Simulation summary

Within r2SCAN+rVV10, a free-standing (010) slab of polar orthorhombic (Pca21) ZrO2 with 6 cation layers (clean 2×1 slab, polar direction c, 1 V_O and 2 substitutional Gd on Zr sites per 54 Å² cell, dopants in cation layer 2 (surface = 1)) (remark: not checked against measurements; the doped film is only metastable) is found to have a mean Gd ECoN of 6.9, a ⟨d_bond⟩ of Gd of 2.306 angstrom, an average q_Bader(Gd) of 2.10 e, a closest Gd···Gd contact distance of 5.10 angstrom, a minimum distance between Gd and the oxygen vacancy of 2.67 angstrom and a change in bond vectors far from the dopant atoms (mean) of 0.06 angstrom. the reaction RuCl4* → RuCl3* + Cl* on Al-terminated RuAl(100) precovered with 14.9 Al per nm² (1.07 nm² cell) was studied in harmonic transition-state theory on r2SCAN+rVV10//rev-vdW-DF2 (remark: the same calculation in rev-vdW-DF2 missed its lab check on clean surfaces' barriers; an adsorbed state may be short-lived; the saddle has no imaginary mode on a rigid slab; the layer is metastable; the saddle is mainly another motion than the bond's breaking; may be too fast, as any rise to the separated fragments isn't counted; may be bound too weakly, as this method favours another spin), where its log10 of the forward rate coefficient in s⁻¹ at 200 °C equals 11.3, its log10 of the forward rate coefficient in s⁻¹ at 300 °C equals 11.5 and its log10 of the forward rate coefficient in s⁻¹ at 400 °C equals 11.7. An N atom (bonded to 2 H and C, and to Ru of the surface) of intact adsorbed MeNH2 on (2×2)-O_hcp/Ru(0001) at θ_O = 0.25 (coverage 0.99 × 10¹⁴ cm⁻²) was studied in PBEsol ΔSCF on r2SCAN+rVV10 geometries (remark: its lab check passed, but had no case like this), where its N 1s binding energy (referenced to the Fermi level, calibrated to one measured line) equals 399.77 eV. Within r2SCAN+rVV10 with HSE06 band edges, Na at an interstitial site in ordered AlSb0.5As0.5 in No. 115 (ordered alloy, elemental reference states for all atomic chemical potentials) (remark: a lower state may be missing; not checked against measurements) is found to have a ΔHf (EF = E_VBM + Eg/2) of 0.04 eV and an energetically most favorable charge state, Fermi level halfway between VBM and CBM of 1 e. Within PBEsol, the tetragonal (P42/nmc) phase of Hf0.5Zr0.5O2 with cation-site La on 6.25% of cation sites and anion-site Cl on 3.12% of anion sites (unstressed, disorder represented by a single Hf15Zr15La2O62Cl2 quasirandom cell) (remark: not checked against measurements; the tetragonal cell is distorted, and is tetragonal only on average) is found to have a shortest edge length of the pseudo-cubic unit cell of 5.136 angstrom, an intermediate pseudocubic lattice parameter of 5.177 angstrom and a pseudocubic long-axis length of 5.235 angstrom. Within harmonic transition-state theory on rev-vdW-DF2, the reaction HCl* + O* → OH* + Cl* on Al-terminated θ-CuAl2(001) precovered with 13.7 O per nm² (supercell area of 1.46 nm²) (remark: this method missed its lab check on clean surfaces' barriers; the surface itself rearranges; the layer rearranges into a lower form than its reference; the layer has a lower arrangement that the search missed; the saddle has no imaginary mode on a rigid slab; the layer rearranges into a higher form than its reference, and a lower one may exist; may include a further rebuilding of the surface; may be too fast, as any rise to the separated fragments isn't counted) is found to have a log10(k_rev/s⁻¹) at 300 °C, per site at unit coverages of -6.9. the second intermediate in the aqueous cleavage of the Si-O bond of Si(CH3)(OH)2-OSiH3 (a cluster model of a low-k organosilicate) by H2O2 (keeping its O-O bond) (3 further explicit waters, etchant at 1 mol/L, associative path; at this point: adduct) was studied in ωB97M-V/SMD//B3LYP-D4, where its Wiberg bond order between the central Si and the leaving O equals 0.31, its net atomic charge of the silicon centre from intrinsic atomic orbitals equals 1.78 e and its intrinsic atomic orbital (IAO) charge of the departing oxygen equals -0.85 e. Within r²SCAN, an O atom (bonded to 2 In and 1 Ga; 3.27 Å from the defect) at interstitial H (charge -1; as a hydroxyl; nearest metals In at 2.5 Å, Ga at 2.7 Å, In at 2.8 Å, In at 2.8 Å and Ga at 2.9 Å) in amorphous In-Ga mixed oxide with a molar In-to-Ga ratio of 2:1 (remark: not checked against measurements; a learned potential made the glass; it may ionize in a larger cell; metals trap two of the electrons, and in HSE06 such forms are almost never as stable as charge +1; includes a lasting rearrangement of the glass; without the cell's charged background, about 0.2 eV higher per unit of positive charge; with the core hole its sign may differ) is found to have an O 1s binding energy shift without final-state effects, relative to the O average in the defect-free film of -0.42 eV and an initial-state O 1s core-level shift (CLS) from the same atom's binding energy in the pristine structure of 0.05 eV. Within PBEsol on HSE06 geometries, Re at the Ti position in tetragonal SrTiO3 in No. 140 (charge +2, spin 1/2, about C1 symmetry, nucleus: Sr with 12 O at 2.64 to 2.94 Å, 3.43 Å from the atom with the most spin) (remark: some of the distortion may be the host's own; the isotropic part lacks core polarization) is found to have an isotropic ⁸⁷Sr hyperfine coupling constant of -0.69 MHz and an axial hyperfine constant b(⁸⁷Sr) (with A∥ = a + 2b) of -0.12 MHz. Within PBEsol, the band of the O-H stretch of hydrogen-bonded OH bonded to two Zn (one mode per cell) at the reacting site after the step O-H* + O-WF5* → (O)2WF4* + HF (earlier: WF6 binds at O-H and loses F as HF) on amorphous InGaZnO4 with a surface OH density of 6.9 nm⁻² (1.2 nm² surface cell) (remark: one small patch, and a learned potential made the glass; the product may have lower forms) is found to have an average interatomic distance in the bonds that stretch of 0.988 angstrom. Within rev-vdW-DF2 with HSE06 band edges, Fe at the Mo position in 2H-MoTe2 (Δμi = 0 for all elements, relative to the elemental phases) (remark: not checked against measurements) is found to have a ΔHf (EF = E_VBM + Eg/2) of 1.55 eV and an energetically most favorable charge state, Fermi level halfway between VBM and CBM of 0.00 e. Within LAK on r2SCAN geometries, the O atom (of those within 4 Å) whose 1s level changes most at an O vacancy (charge 0) in amorphous In-Ga oxide (In:Ga = 3:1) (remark: such values missed their lab check; a learned potential made the glass; some sites may ionize in a larger cell; some sites aren't minima in HSE06; some sites include a lasting rearrangement of the glass) is found to have a ¹⁷O NMR quadrupolar coupling magnitude abs(C_Q), averaged over the 3 sites with 3 O–In and 1 O–Ga bonds each of 2.08 MHz, a ⟨abs(C_Q)⟩ of ¹⁷O over 5 sites bonded to 4 In of 2.02 MHz and a ¹⁷O NMR quadrupolar coupling magnitude abs(C_Q), averaged over the 3 sites with 1 O–In and 2 O–Ga bonds each of 4.52 MHz. A freestanding (0001) thin film (t = 1.19 nm) of Co in No. 194 (6 atomic layers thick, top surface covered by an ordered fluorine overlayer at 9.6 atoms nm⁻²) was studied in RPBE on rescaled PBEsol geometries, where its N(EF) per atom of the conductor equals 0.927 states/(eV atom). Within transition-state theory with Eckart tunneling on r2SCAN-D4//ωB97X-D3(BJ), the oxidative addition PtCl2(CO)(g) + Cl2(g) → PtCl4(CO)(g) (remark: the same calculation in ωB97M-V missed its lab check on rates; spin-contaminated; may be far slower at low pressure) is found to have a decadic logarithm of the reaction rate constant in cm³ per molecule per second at 100 °C in the high-pressure limit of -14.6, a decadic logarithm of the reaction rate constant in cm³ per molecule per second at 200 °C in the high-pressure limit of -14.5, a decadic logarithm of the reaction rate constant in cm³ per molecule per second at 300 °C in the high-pressure limit of -14.3 and a decadic logarithm of the reaction rate constant in cm³ per molecule per second at 400 °C in the high-pressure limit of -14.2. [TiF(OH)2(H2O)3] dissolved in water (octahedral, one unpaired electron) was studied in B3LYP-D4/C-PCM with no outer waters, where its length of the Ti–F bond equals 1.909 angstrom, its length of the shortest Ti–OH bond equals 1.929 angstrom, its maximum Ti–O bond length to a hydroxide ligand equals 1.950 angstrom, its distance from Ti to the nearest coordinated water oxygen equals 2.168 angstrom and its longest Ti–O(H2O) bond equals 2.355 angstrom. Within one-shot HSE06 on r2SCAN+rVV10 orbitals and geometries, a t-ZrO2 (101) slab in vacuum (P42/nmc, 6 cation layers) (indexed on a 3.6 × 3.6 × 5.2 Å cell, bare, doped with 1 Al for Zr and 1 F for O per 45 Å² cell, dopants in the middle layers) (remark: not checked against measurements; the k-mesh can miss a band edge) is found to have a depth of the valence band maximum below the higher of the two surface vacuum levels of 7.88 eV, an E_vac − E_VBM at the surface with the lower E_vac of 7.85 eV, an electron affinity Eea of the termination with the higher vacuum energy of 2.41 eV, a depth of the conduction band minimum below the lower of the two surface vacuum levels of 2.38 eV and a theoretical E_gap (counting any surface states) of 5.47 eV. Within ωB97X-D3(BJ), the transition state for conversion of TaH2Br3 and H2 into TaH3Br2 and HBr by homogeneous vapor-phase protonolysis (along the singlet reaction coordinate) is found to have an interatomic distance R(Ta-Br) of the cleaving bond of 2.89 angstrom, a Mayer bond order for the Ta-Br bond being cleaved of 0.36, a scissile H–H bond length of 1.63 angstrom, a Mayer bond order for the hydrogen–hydrogen bond being cleaved of 0.04, a Ta···H separation in the nascent bond of 1.77 angstrom and a Ta–H Mayer bond order (forming bond) of 0.88. Within BEEF-vdW on rev-vdW-DF2 geometries, an ordered monolayer of the phosphonic acid C12H24F3O3P (R-PO(OH)2 → RPO3H* + ½ H2, R = 12,12,12-trifluorododecyl) on (111) face of bare iridium (1-molecule cell, 3.93 molecules/nm²) (remark: not checked against measurements) is found to have a Φ_bare of 5.71 eV. An O atom (bonded to 2 In and 1 Zn at 1.87 to 2.09 Å) in amorphous In-Zn oxide (In:Zn = 2:1) (defect-free, quenched sample 6) was studied in HSE06 on r2SCAN geometries (remark: such values missed their lab check; a learned potential made the glass; the sign means little, as η is near 1), where its nuclear quadrupole coupling constant C_Q of ¹⁷O equals 4.22 MHz. The Si_Cu–Ti_Cu defect pair in Cu in No. 225 (108-site cell, d_pair = 2.63 Å, site-to-site distance 2.53 Å, 4 host neighbors in common) was studied in r²SCAN, where its change in relaxation volume upon pair formation equals 0.3 Å3, its maximum host-atom displacement equals 0.05 angstrom, its QTAIM atomic charge q(Si) equals -0.06 e, its nearest Si–Cu separation equals 2.44 angstrom, its displacement of Si from the ideal lattice site equals 0.08 angstrom and its QTAIM atomic charge q(Ti) equals 1.37 e. SiGe (F-43m) with Mg on 1.56% of the Ge sites (3.7×10²⁰ cm⁻³) (ordered alloy, periodic array of neutral dopants, at the undoped r2SCAN lattice, no spin-orbit coupling) was studied in LAK on r2SCAN geometries (remark: not checked against measurements; its carriers are neither clearly free nor bound; the valence band edge is ill-defined), where its energy shift on doping of the lowest component of the split valence band maximum in the minority-spin channel equals -0.225 eV, its lowest Ev sublevel spectral weight (minority spin) equals 49 %, its doping-induced shift of the second-lowest level of the split valence band edge (minority spin) equals 0.339 eV and its VBM spectral weight in the second lowest of its split levels (minority spin) equals 50 %. The etch reaction MnCl2(s) + H2O(g) → MnCl(OH)(g) + HCl(g) of bulk MnCl2 in R-3m was studied in ωB97M-V//r2SCAN+rVV10 (remark: only r2SCAN+rVV10 has a lab check's verdict), where its energy change of the overall reaction per etched atom equals 3.37 eV. An O atom (neighbours Ga at 1.99 Å (which has 5 O), In at 2.10 Å (5 O), In at 2.16 Å (5 O), In at 2.48 Å (6 O)) in non-crystalline In–Ga–Zn oxide with [In]:[Ga]:[Zn] = 10:1:1 (pristine, quenched model 6, 1 eV broadening, energies calibrated against the measured ZnO peak) was studied in LAK with a full core hole on r2SCAN geometries (remark: such values missed their lab check; a learned potential made the glass), where its O K-edge absorption threshold (taken at a cross-section of 0.25 Mb) equals 532.08 eV, its spectral centroid Ec of the oxygen K-edge absorption in the range 528 to 548 eV equals 538.20 eV, its photon energy of the 1st of 2 absorption maxima at the oxygen K edge equals 534.1 eV and its energy position of oxygen K-edge XANES peak 2 of 2 equals 540.4 eV. gaseous CrF4 (name: chromium tetrafluoride) was studied in binary-encounter-Bethe (BEB) theory on G0W0 levels//ωB97X-D3(BJ) (remark: not checked against measurements), where its maximum total electron-impact ionization cross section equals 7.86 Å² and its E(σ_max) for electron-impact ionization equals 121 eV.